Simulation summary

Crystal & Symmetry & Theory & Narrowing of the HSE06 offset between the smallest direct gap and the bandgap at +1% volumetric strain [meV] \\
\hline
CaTi(BO3)2 & No. 148 & derived from HSE06 under pressure (with r²SCAN's cells and pressures) & 0.000 \\
double perovskite Sr2CaMoO6 & - & derived from HSE06 under pressure (with r²SCAN's cells and pressures) & 0.800 \\